gaseous Fe(CO)5, name: pentacarbonyliron; ωB97M-V//ωB97X-D3(BJ) (remark: not checked against measurements); vertical electron detachment energy of the weakly bound anionic fragment complex: 2.70 eV
gaseous MoCl3(NCMe)2, name: bis(acetonitrile)trichloromolybdenum; PBE0-D3(BJ)//ωB97X-D3(BJ) (remark: not checked against measurements; a ground state's spin is unsure); vertical electron detachment energy of the weakly bound anionic fragment complex: 3.03 eV
gaseous Co(CO)2(NO)(NCMe), name: (acetonitrile)dicarbonyl(nitrosyl)cobalt; r²SCAN-D4//ωB97X-D3(BJ) (remark: not checked against measurements; an electronic state is unsure); vertical electron detachment energy of the weakly bound anionic fragment complex: 2.69 eV